According to PBE, Mn2FeNi9 in Cmmm, #65 has a near-Fermi-level density of states (DOS, window half-width ≈ 0.4 eV) of 0.779 states/eV per atom, a spin polarisation in the vicinity of the Fermi level of -15.86 % and a largest local spin magnetic moment μ_spin of 3.416 Bohr magnetons. According to PBE, Ti3CN2 in P-3m1 (+1.5% biaxial strain in the (11-20) plane) has a strain component in the direction normal to (11-20) of -0.817 %. At the PBEsol level, a sheet of YAsSe2Te (remark: doubtful) shows an electron affinity of 5.67 eV. According to r2SCAN, Y4AgNiO8 in Cmmm, #65 has a largest local spin magnetic moment μ_spin of 1.330 Bohr magnetons. At the PET-OMat-S (machine-learned potential) level, PbSnTe2 in P4/mmm (+1.6% uniaxial strain along [001]) shows a volume of 34.8 Å³ per atom. At the MACE-MPA-0 (machine-learned potential) level, ZrTi2MoN4 in P4/mmm (remark: without LO-TO splitting) shows a highest-frequency Γ mode without LO–TO splitting of 509 cm⁻¹. At the SCAN level, Ti4IrNi3 in P4/mmm, #123 (remark: doubtful: it includes the strain energy of another functional's geometry) shows an enthalpy of formation of -0.59 eV atom⁻¹. According to GW (G₀W₀@PBE), SnGeSi6 in R3m, #160 has a calculated band gap of 0.58 eV. At the PBEsol level, MgCd2ZnSe4 in Amm2, #38 (-1.2% [100] uniaxial strain) shows a volume of 26.0 Å³ per atom. At the PBEsol level, InAl2BP4 in P3m1, #156 (-0.75% [0001] uniaxial strain) shows a lowest optical phonon frequency at Γ (imaginary shown as negative) of 47.78 cm⁻¹. At the r2SCAN level, Sr2Cu3InO7 in Pmmm shows a volume of 12.2 Å³ per atom. According to LAK, Ge2SSe in R-3m (remark: doubtful: it includes the strain energy of another functional's geometry) has an enthalpy of formation of -0.04 eV atom⁻¹. At the LDA level, cubic double perovskite Sr2CaWO6 (remark: doubtful: it includes the strain energy of another functional's geometry) shows an enthalpy of formation of -3.10 eV atom⁻¹. At the PBEsol level, InAlO3 in R32, #155 shows a lowest optical phonon frequency at Γ (imaginary shown as negative) of 143.4 cm⁻¹. At the r2SCAN level, ZrNbW2N4 in Pmm2, #25 shows a unit-cell parameter a of 2.953 Å, a lattice constant b of 5.658 Å, a unit-cell parameter c of 5.113 Å, a mass per unit volume of 11.81 g cm⁻³, a mean NN distance of 2.177 Å and a minimum distance from N to its nearest neighbors of 2.146 Å. According to PBE, gamma′-NbCo3 has a volume of 12.0 Å³ per atom.